First-principles data

initially bare Al(100), then modified (added F: 0.8 per nm²), recoil ejection of F from the surface, kick along the outward normal to the F atom, which has 2 F-Al bonds to the surface and is outermost, 1.27 nm² cell at 0 K
functional: r2SCAN
mean length of its F-Al bonds to the surface (before the kick): 1.87 Å
Bader charge of the kicked F (before the kick): -0.98 e
mean Bader charge of the Al bonded to it (before the kick): 0.55 e